DFT results

* Al-substituted polar orthorhombic Hf0.5Zr0.5O2 with Al on 6.25% of cation sites and 1.56% of the O sites vacant to compensate it, no applied stress, Hf15Zr15Al2O63 quasirandom supercell (one configuration), homogeneous reversal via polar-spacer layer interchange: r2SCAN (remark: not checked against measurements) energy barrier to polarisation reversal, ΔEb 40.9 meV per formula unit, energy difference between the reversed and initial states at fixed dopant positions 22.9 meV per formula unit, spontaneous polarization Ps (half the switched charge along c) 40.6 μC cm⁻²
* an isolated pair of neutral K and Pd atoms, lowest electronic state found, positive if the Pd end is positive: scalar-relativistic r²SCAN dipole moment at a separation of 0.25 Å 0.19 D, dipole moment at a separation of 0.3 Å 0.01 D, dipole moment at a separation of 0.35 Å -1.45 D, dipole moment at a separation of 0.4 Å -3.59 D, dipole moment at a separation of 0.45 Å -4.24 D, dipole moment at a separation of 0.5 Å -3.19 D
* reaction Ru(cymene)* + O* → Ru(cyclo[C(CH(CH2)(CH3))CHCHC(CH3)CHCH])* + OH* on Ru(10-15), cymene: p-cymene: rev-vdW-DF2 (remark: this method puts whole depositions too far uphill) reaction energy E_rxn, non-interacting separate adsorbates 0.03 eV
* interstitial O in amorphous In-Ga-Zn oxide (In:Ga:Zn = 1:3:6), at a site where it rests at charge 0 as a peroxide ion, with O bonded to Zn at 1.92 Å, Zn at 1.95 Å, Zn at 2.24 Å, and O bonded to Zn at 1.98 Å, Zn at 2.10 Å, Fermi level at the conduction band minimum, against ½O2: r2SCAN (remark: a learned potential made the glass; not checked against measurements, and a related check on crystals missed; a single hole may be bound too weakly; one site in one model; includes a lasting rearrangement of the glass) ΔEf (charge -1) 0.29 eV
* pristine Mo(110), reaction Si(nPr)(OMe)3 → Si(nPr)(OMe)2* + OMe* (Si(nPr)(OMe)3 = trimethoxy(propyl)silane), 1.12 nm² supercell: RPBE//r²SCAN+rVV10 (remark: not checked against measurements) energy change from isolated reactants to adsorbed products, surface annealed -0.57 eV
* vacuum-separated ZrO2 (001) slab containing 6 cation layers and constructed from the monoclinic structure (space group P21/c), -3% in-plane biaxial strain, unpassivated: r²SCAN+rVV10 (remark: not checked against measurements) surface formation energy (mean of both faces, relative to the equally strained crystal) 1.67 J/m^2, formation energy from unstrained monoclinic (P21/c) bulk 519.8 meV per cation, E_rel of the parent bulk at equal strain (ref. unstrained bulk m-phase, P21/c) 82.0 meV per cation, magnitude of the vacuum-level offset between the two faces 0.00 eV
* β-Si3N4(0001) functionalized with NH2 at 6.0/nm² and NH at 6.0/nm², band of the rock of NH2 bonded to Si (2 modes per cell) at the reacting site before the step N-H* + Si(nPr)Cl3 → N-Si(nPr)Cl2* + HCl, cell area 1.5 nm²: r²SCAN+rVV10 (remark: not checked against measurements; less sure, as it couples to atoms that were held) infrared intensity per cell for polarization perpendicular to the surface 0.3 km/mol
* gas-phase diatomic SnBr dissociating to Sn + Br: ωB97M-V//ωB97X-D3(BJ) (remark: not checked against measurements; an atom's spin-orbit lowering may be too small) bond strength (BDE, 0 K) 3.29 eV